{"formula": "Ru(0001), with a full layer of H in fcc hollows", "case": "C atom (in a molecule with no bond to the surface; bonded to 3 H and Si; one of 2 alike) of intact adsorbed SiMe2(NMe2)2, coverage 0.99 per nm²", "xc": "RPBE ΔSCF on r²SCAN+rVV10 geometries", "remark": "not checked against measurements; at best metastable, as a reacted form is lower; the hole is probably overscreened in this small cell; a charge-transfer final state, so the main line may lie higher", "core-level C 1s binding-energy shift (relative to C bonded to 3 H and Si in gaseous SiMe2(NMe2)2, after adding the adsorbate-free surface's work function) [eV]": -0.07}
{"formula": "decomposition of surface-bound MoO2I2 to surface-bound MoO2I and I on Mo(321) with 5.4 coadsorbed Al atoms per nm²", "case": "surface cell area 1.11 nm²", "xc": "harmonic transition-state theory on RPBE//rev-vdW-DF2", "remark": "may be too fast, as any rise to the separated fragments isn't counted", "log10 of the reaction probability per collision from the gas (300 °C)": 0.0}
{"formula": "alpha-aluminum oxide", "case": "Cl–C complex (Cl_O–C_O), charge 0, spin 1/2, about C1 symmetry, nucleus: C with 4 Al at 1.90 to 1.97 Å, part of the defect and with the most spin", "xc": "HSE06", "principal ¹³C hyperfine value (smallest in size) [MHz]": -25.5, "principal ¹³C hyperfine value (middle in size) [MHz]": -25.8, "principal ¹³C hyperfine value (largest in size) [MHz]": 170, "core-polarization part of the isotropic ¹³C hyperfine coupling [MHz]": -72.8}
{"formula": "reaction Cu(P(CH3)3)(acac)* → Cu(acac)* + P(CH3)3* on Al/Cu-terminated η2-CuAl(001) (axes b < c < a)", "case": "acac: acetylacetonate", "xc": "r²SCAN+rVV10//rev-vdW-DF2", "remark": "this method puts whole depositions too far uphill", "reaction energy (each species adsorbed separately) [eV]": -0.25}
{"formula": "reaction Ir(EtCp)(cod)* → Ir(EtCp)* + cod* on Ir(100)", "case": "cod: 1,5-cyclooctadiene", "xc": "harmonic transition-state theory on RPBE//rev-vdW-DF2", "remark": "only an estimate, as no saddle converged", "log10 of the backward rate constant in s⁻¹ (300 °C, per site at unit coverages)": -38.7, "log10 of the reaction probability per collision from the gas (300 °C)": -33.9}
{"formula": "amorphous mixed oxide of indium, gallium and zinc in the atomic proportions 1:1:2", "case": "In atom (bonded to 5 O; 2.66 Å from the defect) at interstitial H (charge +1; as a hydroxyl; nearest metals Ga at 2.5 Å, In at 2.7 Å, Zn at 2.7 Å, Zn at 2.7 Å and Zn at 2.9 Å)", "xc": "r2SCAN", "remark": "such values missed their lab check, which had only other elements; a learned potential made the glass", "quadrupole coupling C_Q of ¹¹⁵In [MHz]": 248, "field-gradient asymmetry η": 0.89}
{"formula": "tetragonal copper dialuminide", "sg": "I4/mcm, No. 140", "case": "P randomly substituted for Al, Al-site fraction 18%, overall site fraction 11.9/100", "xc": "PBEsol", "remark": "many defects may have changed form on relaxing; not fully relaxed", "root-mean-square displacement of the atoms from their lattice sites [Å]": 0.25, "largest principal strain against the perfect crystal at equal volume (in any cell, uncertain by up to 2 points) [%]": 1.8}
{"formula": "a-Zn2SiO4", "case": "reaction Zn-O + HF → Zn-F + H-O of one molecule with one Zn-O bond, one typical site: 1.95 Å bond, attacked Zn with 4 O neighbors, leaving O with 1 Si and 2 Zn neighbors, angles to the bond 109° and 135°", "xc": "r²SCAN+rVV10", "remark": "barely checked against measurements; a learned potential made the glass; other bonds change too; probably about 0.2 eV too low, to judge by coupled cluster on molecules; the search is unsure in glasses with a metal; includes the molecule's move from another atom, where it may react more easily; the attacked bond doesn't fully break; a higher saddle may lie on the way", "activation barrier (from the molecule's lowest state beside the bond) [eV]": 0.97}